Formula	Symmetry	System	Theory	Remark	Result
Pu2Ir3Rh3B4	P6/mmm	superlattice with 1/1 periodicity	WC	-	DOS within ~0.4 eV of EF 1.043 states/eV per atom; spin polarization around the Fermi energy 73.60 %; largest atomic spin magnetic moment 4.873 μ_B
MoWAg2CuAl3	Pm	superlattice with 2/2 periodicity	PBEsol	doubtful: the average over energy may be far from the value at the Fermi level itself, and can even change the other way	DOS within ~0.4 eV of EF 0.603 states/eV per atom
MnCoFe2	P4/mmm	superlattice with 1/1 periodicity	LDA	-	DOS within ~0.4 eV of EF 1.327 states/eV per atom; spin polarization around the Fermi energy 2.13 %; largest atomic spin magnetic moment 2.139 μ_B
Ni2Au	P-3m1	-	LDA	-	DOS within ~0.4 eV of EF 1.458 states/eV per atom; spin polarization around the Fermi energy -53.78 %; largest atomic spin magnetic moment 0.552 μ_B
A15 V3Au	Pm-3n	-	WC	-	DOS within ~0.4 eV of EF 1.409 states/eV per atom
FeCo2Ga	Fm-3m	-	PBEsol+SOC	-	DOS within ~0.4 eV of EF 0.526 states/eV per atom; largest atomic spin magnetic moment 2.735 μ_B; largest orbital moment magnitude on any atom 0.052 μ_B
Hf2Nb2C2SeS	P-6m2	1 + 1 superlattice	LDA	-	DOS within ~0.4 eV of EF 0.377 states/eV per atom
hcp indium metal	-	-	r²SCAN	-	DOS within ~0.4 eV of EF 0.455 states/eV per atom